Calculated properties

the gas-phase reaction MoO2Br2 + Si(OCH3)(OSiH3)3 → MoO(OSi(OSiH3)3)(CH3O)Br2, second reactant: a molecular model of a methoxy group; surface modeled: silica | ωB97M-V//ωB97X-D3(BJ) (remark: not checked against measurements) | reaction enthalpy ΔHr (298 K) -56.5 kJ/mol | Gibbs free energy of reaction at 100 °C and 1 bar 26.8 kJ/mol | Gibbs free energy of reaction at 200 °C and 1 bar 48.9 kJ/mol | Gibbs free energy of reaction at 300 °C and 1 bar 70.6 kJ/mol | Gibbs free energy of reaction at 400 °C and 1 bar 92.0 kJ/mol
aqueous cleavage of the Si-C bond of Si(OH)3-CH=CH2 (a cluster model of a low-k film, as made or after a plasma) by HF2⁻, 3 further explicit waters, etchant at 1 mol/L, associative path | PBE0-D3(BJ)/SMD//B3LYP-D4 (remark: this method missed its lab check) | largest free energy barrier at 25 °C measured from the reactants or any preceding minimum 119.7 kJ/mol | log10(k_Eyring/s⁻¹) per bond at 25 °C with 1 mol/L etchant -8.2
elementary step NH3* + O* → NH2* + OH* on Cu(111) | optB88-vdW//rev-vdW-DF2 (remark: the same calculation in rev-vdW-DF2 missed its lab check; a lower minimum lies just before the saddle) | barrier height from the separately adsorbed reactants 0.50 eV
amorphous TiO2 with 4.1 OH per 100 Å² of surface, reaction Ti(NMe2)4 → Ti(NMe2)3* + NMe2* (Ti(NMe2)4 = tetrakis(dimethylamido)titanium), 1.46 nm² cell, gas at 10 Pa | transition-state theory on HSE06-D3(BJ)//r2SCAN+rVV10 (remark: r2SCAN+rVV10 missed its lab check on sticking probabilities; a higher saddle may lie on the way; one patch of a glass that a learned potential made; the product can fall back, so it assumes a further step that takes 1 s; with estimated vibrations) | log₁₀ of the net reaction rate per surface site (s⁻¹) at 150 °C, side reactions ignored 2.6 | log₁₀ of the net reaction rate per surface site (s⁻¹) at 250 °C, side reactions ignored -1.3 | log₁₀ of the net reaction rate per surface site (s⁻¹) at 350 °C, side reactions ignored -4.3 | log₁₀ of the net reaction rate per surface site (s⁻¹) at 450 °C, side reactions ignored -6.5